Within DFT-LDA, P substituting for O (3-fold site) in AgAlO2 (Pna21) (1 in 16) (remark: doubtful: it includes the strain energy of another functional's geometry) is found to have a substitution energy of 5.0 eV.
Within PET-OMAD-S (machine-learned potential), a Sr substitutional on Ca (Sr<sub>Ca</sub>) in BiCaPd<sub>6</sub> (P4/mmm) (1-in-4 replacement) is found to have a substitution energy of 0.6 eV.